Computed values

With LAK, we obtain for LaSi2NbO8 in I-4m2 (remark: doubtful: it includes the strain energy of another functional's geometry) a formation energy from the elements of -3.1 eV per atom.
Calculations on Mg2AsH in R-3m with SCAN yield a mean density of states in a window of roughly ±0.2 eV centred on EF of 0.057 states/eV per atom.
Calculations on intermetallic CoFe2Cu2 in P2/m with EAM (force field) yield a volume of 12 Å^3/atom.
With DFT (PBEsol), we obtain for yttrium scandium indium nitride (YSc2InN4) in Cmmm (-0.5% equibiaxial strain in (001)) a lowest zone-center optical phonon frequency (negative if imaginary) of 119.1 cm^-1.
With PET-OMAD-S (machine-learned potential), we obtain for niobium molybdenum aluminum carbide (Nb3MoAl2C2) in P3m1 a second-order elastic constant C44 of 132.7 GPa, a VRH Poisson's ratio of 0.229, a polycrystalline longitudinal elastic wave velocity vl of 6.854 km/s, a transverse elastic wave velocity in the polycrystal of 4.066 km/s and a θD from elastic constants of 556.2 K.
With DFT (PBEsol), we obtain for chromium dinitride in P-6m2 (remark: without LO-TO splitting) a top zone-centre optical mode of 1169 cm^-1.
Calculations on Ca1 Ge2 S3 Sr1 Te1 in Pm with DFT-LDA yield a computed VBM–CBM gap of 0.9 eV.
With r2SCAN meta-GGA, we obtain for NiAs-type AlP in P63/mmc (at 4 GPa) a volume of 15 Å^3/atom.